Calculated properties

| Formula | Space group | Case | Theory | Remark | Result |
|---|---|---|---|---|---|
| HfZrPtSe₆ | P3m1 | +1% (0001) biaxial strain, out-of-plane dimension fixed | r2SCAN+rVV10 | - | energy relative to the unstrained cell 2.450 meV/atom; mean in-plane stress, positive in tension 1.607 GPa |
| MgC₂ | P4₂/mnm | +1.6% (110) biaxial strain, out-of-plane dimension fixed | MACE-MPA-0 (machine-learned potential) | - | energy relative to the unstrained cell 4.444 meV/atom; mean in-plane stress, positive in tension 3.249 GPa |
| InNiF₆ | R-3 | under uniaxial strain of +1.5% in the [0001] direction | GGA-PBEsol | doubtful | energy relative to the unstrained cell 0.546 meV/atom; uniaxial stress, positive in tension 0.920 GPa |
| AuPt₂Zn | I-4m2 | ε_biax = -1% in the (001) plane | MACE-MPA-0 (machine-learned potential) | - | energy relative to the unstrained cell 1.290 meV/atom; mean in-plane stress, positive in tension -1.350 GPa |
| SiC | I212121 | +1% biaxial strain in the (001) plane | non-SCC DFTB (tight binding) | - | energy relative to the unstrained cell 2.451 meV/atom; mean in-plane stress, positive in tension 3.235 GPa |
| Ga₂BP₃ | P3m1 | under uniaxial strain of -2.4% in the [0001] direction | r²SCAN | - | energy relative to the unstrained cell 7.449 meV/atom; uniaxial stress, positive in tension -5.703 GPa |
| NbCo₂Cu | Fm-3m | ε_biax = +1.5% in the (001) plane | PET-OMAD-S (machine-learned potential) | - | energy relative to the unstrained cell 1.081 meV/atom; mean in-plane stress, positive in tension 1.357 GPa |
| stibnite Sb₂S₃ | - | ε_biax = +1.5% in the (001) plane | LDA | - | energy relative to the unstrained cell 2.314 meV/atom; mean in-plane stress, positive in tension 1.080 GPa |
| BaTiF₆ | R-3m | under uniaxial strain of +1.2% in the [11-20] direction | GGA-PBEsol | - | energy relative to the unstrained cell 0.433 meV/atom; uniaxial stress, positive in tension 0.806 GPa |
| Sn4SiGe3 | Cm | +0.5% uniaxial strain along [001] | PBEsol+D3(BJ) | - | energy relative to the unstrained cell 0.246 meV/atom; uniaxial stress, positive in tension 0.324 GPa |
| NbAs | I41md | -2% biaxial strain in the (110) plane | r²SCAN | - | energy relative to the unstrained cell 18.37 meV/atom; mean in-plane stress, positive in tension -8.624 GPa |
| 2H-ZnS | - | under uniaxial strain of +2.4% in the [11-20] direction | MS-PBEl | - | energy relative to the unstrained cell 3.480 meV/atom; uniaxial stress, positive in tension 2.284 GPa |
| Zn6SeSTe4 | I222 | -1.6% biaxial strain in the (010) plane | r2SCAN+rVV10 | - | energy relative to the unstrained cell 4.489 meV/atom; mean in-plane stress, positive in tension -1.976 GPa |
| MgSnO3 | P21/m | -1.5% biaxial strain in the (001) plane | rVV10 | - | energy relative to the unstrained cell 2.679 meV/atom; mean in-plane stress, positive in tension -2.064 GPa |
| Cd₃HgS₂Te₂ | P3m1 | under uniaxial strain of -1% in the [0001] direction | AM05 | - | energy relative to the unstrained cell 0.583 meV/atom; uniaxial stress, positive in tension -0.595 GPa |
| SrCaY2Au4Zn4 | C2/m | -1.2% biaxial strain in the (001) plane | HISS | - | energy relative to the unstrained cell 2.090 meV/atom; mean in-plane stress, positive in tension -1.165 GPa |
| Na₄AuIBrCl | P2/m | +1.6% [001] uniaxial strain, lateral dimensions fixed | MACE-MPA-0 (machine-learned potential) | - | energy relative to the unstrained cell 0.709 meV/atom; uniaxial stress, positive in tension 0.495 GPa |
| MgAgCl₃ | R-3 | ε_biax = +1.5% in the (0001) plane | PET-OMAD-S+D3(BJ) (machine-learned potential) | - | energy relative to the unstrained cell 1.567 meV/atom; mean in-plane stress, positive in tension 0.716 GPa |
| WZ AlAs | - | under uniaxial strain of +1.2% in the [0001] direction | PET-MAD-S 1.6 (machine-learned potential) | - | energy relative to the unstrained cell 1.317 meV/atom; uniaxial stress, positive in tension 1.573 GPa |
| SnSi₆C | Pm | ε_biax = -1.5% in the (100) plane | GGA-PBEsol | - | energy relative to the unstrained cell 5.993 meV/atom; mean in-plane stress, positive in tension -3.573 GPa |
| BC8 Si | - | under uniaxial strain of +2.4% in the [111] direction | GFN1-xTB (tight binding) | - | energy relative to the unstrained cell 3.548 meV/atom; uniaxial stress, positive in tension 2.354 GPa |
| ScIn₂AlN₄ | R-3m | ε_biax = +2.4% in the (0001) plane | GGA-PBEsol | - | energy relative to the unstrained cell 17.16 meV/atom; mean in-plane stress, positive in tension 10.16 GPa |
| B2NAs | P-4m2 | +1.6% uniaxial strain along [001] | optPBE-vdW | - | energy relative to the unstrained cell 2.941 meV/atom; uniaxial stress, positive in tension 6.140 GPa |
| In₃AlP₂As₂ | P3m1 | under uniaxial strain of -4.5% in the [1-100] direction | GFN1-xTB (tight binding) | - | energy relative to the unstrained cell 8.655 meV/atom; uniaxial stress, positive in tension -2.140 GPa |
| TlNbOBr₄ | C2 | strained +5.4% in shear between [010] and [100] | rev-vdW-DF2 | - | energy relative to the unstrained cell 3.001 meV/atom; shear stress 0.643 GPa |
| Hg₂Zn₃S₂Te₃ | Imm2 | +2% [100] uniaxial strain, lateral dimensions fixed | Stillinger-Weber (force field) | - | energy relative to the unstrained cell 3.070 meV/atom; uniaxial stress, positive in tension 1.758 GPa |
| CsBrF₂ | R-3m | ε_biax = -1.5% in the (0001) plane | MACE-MPA-0 (machine-learned potential) | - | energy relative to the unstrained cell 0.561 meV/atom; mean in-plane stress, positive in tension -0.267 GPa |
| tetrataenite (NiFe) | - | under uniaxial strain of +3% in the [100] direction | EAM (force field) | - | energy relative to the unstrained cell 5.066 meV/atom; uniaxial stress, positive in tension 4.467 GPa |
| Cs₃RbLi₂P₂ | Pm | under uniaxial strain of +1.5% in the [100] direction | GGA-PBEsol | - | energy relative to the unstrained cell 0.183 meV/atom; uniaxial stress, positive in tension 0.112 GPa |
| Ta₂Nb₂CN | P3m1 | ε_biax = -1% in the (11-20) plane | PET-OMat-S (machine-learned potential) | - | energy relative to the unstrained cell 4.003 meV/atom; mean in-plane stress, positive in tension -4.629 GPa |
| Hf₂GaN | P6₃/mmc | under uniaxial strain of +1% in the [1-100] direction | PET-OMat-S (machine-learned potential) | - | energy relative to the unstrained cell 0.985 meV/atom; uniaxial stress, positive in tension 2.042 GPa |
| rhombohedral Al₄C₃ | - | ε_biax = +0.75% in the (11-20) plane | r²SCAN | - | energy relative to the unstrained cell 1.495 meV/atom; mean in-plane stress, positive in tension 2.812 GPa |